Q: What does r²SCAN+rVV10 give for a free-standing brookite TiO$_2$ nanosheet with (010) faces and 6 cation layers (indexed on a 9.2 × 5.4 × 5.1 Å cell, with 2 HF taken up on each face per 47 Å² cell) (remark: not checked against measurements; sensitive to the arrangement of H)?
A: The mean bond length of F bound to 1 cation (at the face with the higher vacuum level) is 1.79 Å, the mean Bader charge of F bound to 1 cation (at the face with the higher vacuum level) is -0.64 e, the average metal–oxygen bond distance for O bonded to 2 cations on the side with the higher vacuum level is 1.82 Å, the average Bader charge of 2-fold cation-coordinated oxygen at the higher-vacuum-level surface is -1.09 e, the average metal–oxygen bond distance for O bonded to 3 cations on the side with the higher vacuum level is 1.96 Å and the average Bader charge of 3-fold cation-coordinated oxygen at the higher-vacuum-level surface is -1.18 e.